La2Ni2I (No. 194) by r²SCAN+rVV10 → E_f -0.76 eV atom⁻¹